Calculated properties

LAK on r2SCAN geometries gives an O atom (bonded to 3 In; 3.51 Å from the defect) at an O vacancy (charge +2; the missing O was bonded to 3 In; nearest metals In at 1.8 Å, In at 2.1 Å, In at 2.5 Å, In at 3.3 Å and Ga at 3.3 Å) in amorphous In-Ga oxide (In:Ga = 2:1) (remark: such values missed their lab check; a learned potential made the glass; includes a lasting rearrangement of the glass) a quadrupole coupling C_Q of ¹⁷O of 5.39 MHz.
r2SCAN predicts that amorphous indium tin zinc oxide (In:Sn:Zn = 1:1:1 in atomic ratio) with interstitial hydrogen (150-atom sample no. 3) (remark: a learned potential made the glass; not checked against measurements; the RPA puts such levels lower in energy; the trap may ionise in a larger cell) has a transition level below conduction band (+1/-1, between each charge's most stable site) of -0.62 eV.
DD-PBE0 on HSE06 geometries predicts that C on O's site next to Fe on Ga's site in beta-Ga2O3 [C2/m] (charge +3, spin 2, on the Ga site with 6 O at a mean 2.00 Å and the O site with 3 Ga at a mean 1.87 Å, about Cs symmetry, nucleus: O with 1 C at 1.29 Å and 1 Ga at 1.96 Å, 2.71 Å from the atom with the most spin, mean of 2 alike) (remark: the sign means little, as η is near 1) has a quadrupole coupling eQVzz/h of ¹⁷O of -7.78 MHz.
PBE0-D3(BJ)/SMD//B3LYP-D4 gives the oxidation of the Si-Si bond in the silicon cluster model SiF3-SiH2OH by H2O2 in aqueous solution (3 further explicit waters, etchant at 1 mol/L, multistep oxidation) (remark: this method missed its lab check) a Gibbs energy of the reactant complex relative to the separated reactants (25 °C) of 23.5 kJ/mol, a Gibbs energy of the first transition state relative to the separated reactants (Si-O forms, 25 °C) of 30.4 kJ/mol, a Gibbs energy of the first intermediate relative to the separated reactants (adduct, 25 °C) of 26.9 kJ/mol, a Gibbs energy of the second intermediate relative to the separated reactants (adduct, 25 °C) of 20.9 kJ/mol, a Gibbs energy of the third transition state relative to the separated reactants (2 Si-O bonds form, Si-Si breaks, O-O breaks and H transfer, 25 °C) of 33.3 kJ/mol and a Gibbs energy of the product complex relative to the separated reactants (25 °C) of -542.7 kJ/mol.
LC-ωPBE-D3(BJ)/SMD//B3LYP-D4 gives the cleavage of the Si-N bond in SiH(OH)2-NHSiH3 (Si3N4 cluster model) by aqueous HF in the presence of HCl (3 further explicit waters, etchant at 1 mol/L, its parts already together, associative path) (remark: this method missed its lab check; the change with temperature is unreliable; ωB97M-V's Si-N barriers are far below those from measured etch rates) a log10 of the Eyring rate per bond in s⁻¹ (80 °C, 1 mol/L of preassociated etchant) of 7.4.
HSE06 on r2SCAN+rVV10 geometries gives HfO2:Ti (12.5 cat%) in the monoclinic P21/c phase (clamped to the polar phase's (111) plane at +2% biaxial strain, in its own lowest orientation, one quasi-random Hf28Ti4O64 cell) (remark: not checked against measurements) a highest filled level relative to the polar Pca21 film's (aligned at the anions) of -0.06 eV and a lowest empty level relative to the polar Pca21 film's (aligned at the anions) of 0.08 eV.
HSE06 predicts that Bi_{Si}–Se_{Si} in elemental silicon (charge 0, spin 1/2, about C3v symmetry) (remark: probably depends on the cell's size) has a net spin on all the Bi atoms of 0.01 electrons, a net spin on all the Se atoms of 0.03 electrons and a net spin on all the Si atoms of 0.96 electrons.
RPBE//rev-vdW-DF2 predicts that the elementary step RuCl2(CO)3* → RuCl(CO)3* + Cl* on Cl-covered Ru(0001) with 3.9 preadsorbed Cl atoms per nm² (1.02 nm² cell) has an energy of the transition state less that on the clean surface, both relative to the gas of 1.36 eV.